- Bi2ZnK4 in C2221, No. 20: GGA-PBE (remark: doubtful: it includes the strain energy of another functional's geometry) heat of formation -0.37 eV/atom
- Ni2ErGe in Pnma, No. 62: GGA-PBE heat of formation -0.64 eV/atom
- BiAuNF in P3m1, No. 156: r2SCAN+D4 (remark: doubtful: it includes the strain energy of another functional's geometry) heat of formation 0.10 eV/atom
- Ga4Pb in P4/nbm, No. 125: r2SCAN+rVV10 (remark: doubtful: it includes the strain energy of another functional's geometry) heat of formation 0.14 eV/atom
- ordered Zr0.5Ti0.5Ge in Cmmm, No. 65: vdW-DF-C09 heat of formation -0.60 eV/atom
- AlGa2BN4 in Cm, No. 8: PET-OMAD-S (machine-learned potential) heat of formation -0.79 eV/atom
- SnNbMoSe6 in P3m1: rev-vdW-DF2 heat of formation -0.47 eV/atom
- PdFe in Pm-3m: GGA-PBEsol (remark: not the ground state) heat of formation 0.11 eV/atom
- TiPbO3 in Amm2, No. 38: rev-vdW-DF2 heat of formation -2.55 eV/atom [experiment: TiPbO3 (P4mm): formation enthalpy -1195 kJ/mol (298 K)]
- Al3Ga2In2Sb7 in I-4m2, No. 119: PET-OMAD-S (machine-learned potential) heat of formation -0.10 eV/atom
- GaAuK2Cl6 in Fm-3m, No. 225: GGA-PBEsol heat of formation -1.25 eV/atom
- Pt2VSe4Te2 in P-3m1, No. 164: PBE+D3(BJ) heat of formation -0.39 eV/atom